| formula | space group | case | functional | remark | result |
|---|---|---|---|---|---|
| orthorhombic Nb2P5 | Pnma | (001) biaxial strain, ε = +0.5% | SevenNet-0 (machine-learned potential) | - | energy relative to the unstrained cell 0.481 meV/atom; mean in-plane stress, positive in tension 0.951 GPa |
| orthorhombic Ta2O5 | Cmmm | +2% equibiaxial strain in (100), other strain components zero | RPBE | - | energy relative to the unstrained cell 18.10 meV/atom; mean in-plane stress, positive in tension 9.803 GPa |
| Ti3Ag | Pm-3m | +1% biaxial strain in the (001) plane | PET-OMat-S (machine-learned potential) | - | energy relative to the unstrained cell 0.965 meV/atom; mean in-plane stress, positive in tension 0.882 GPa |
| Ba2TiSnO6 | P4/mmm | +3% biaxial strain in the (001) plane | GGA-PBEsol | doubtful | energy relative to the unstrained cell 21.54 meV/atom |
| CoCrCl6 | - | sheet, uniaxially strained by +4% along a shortest lattice vector | MACE-MPA-0 (machine-learned potential) | - | energy relative to the unstrained cell 3.302 meV/atom; uniaxial stress, positive in tension 0.729 N/m |
| WMo3S7Te | P3m1 | +1% biaxial strain in the (0001) plane | MACE-MPA-0+D3(BJ) (machine-learned potential) | - | energy relative to the unstrained cell 3.441 meV/atom; mean in-plane stress, positive in tension 2.900 GPa |
| SrAuAs | P63/mmc | +1.5% biaxial strain in the (10-10) plane | vdW-DF-C09 | - | energy relative to the unstrained cell 3.762 meV/atom; mean in-plane stress, positive in tension 1.608 GPa |
| rhombohedral CdZnTe2 | R3m | (0001) biaxial strain, ε = -2.25% | GGA-PBE | doubtful: it includes the strain energy of another functional's geometry | energy relative to the unstrained cell 31.44 meV/atom |
| tetragonal FeCoNi | I4mm | (100) biaxial strain, ε = -1% | EAM (force field) | - | energy relative to the unstrained cell 1.986 meV/atom; mean in-plane stress, positive in tension -2.899 GPa |
| Fe5CoNi4 | P2/m | -0.5% biaxial strain in the (001) plane | MEAM (force field) | - | energy relative to the unstrained cell 0.615 meV/atom; mean in-plane stress, positive in tension -1.727 GPa |
| cubic HgTe | F-43m | under uniaxial strain of +1.6% in the [110] direction | Stillinger-Weber (force field) | - | energy relative to the unstrained cell 1.080 meV/atom; uniaxial stress, positive in tension 0.617 GPa |
| orthorhombic Fe2PtPd3Ni2 | Amm2 | under uniaxial strain of +3.6% in the [010] direction | PET-OMat-S (machine-learned potential) | - | energy relative to the unstrained cell 7.491 meV/atom; uniaxial stress, positive in tension 4.942 GPa |
| trigonal SiGe | P3m1 | (10-10) biaxial strain, ε = +1% | Tersoff (force field) | - | energy relative to the unstrained cell 2.397 meV/atom; mean in-plane stress, positive in tension 1.782 GPa |
| Hf4ZrS10 | - | sheet, uniaxially strained in-plane by +3%, normal to a shortest lattice vector | LDA | - | energy relative to the unstrained cell 7.899 meV/atom; uniaxial stress, positive in tension 2.352 N/m |
| hexagonal BN | - | under uniaxial strain of -1% in the [1-100] direction | LDA | - | energy relative to the unstrained cell 2.499 meV/atom; uniaxial stress, positive in tension -8.787 GPa |
| B2 CoGa | Pm-3m | +3% biaxial strain in the (110) plane, other dimensions held | SevenNet-0 (machine-learned potential) | - | energy relative to the unstrained cell 24.49 meV/atom; mean in-plane stress, positive in tension 9.780 GPa |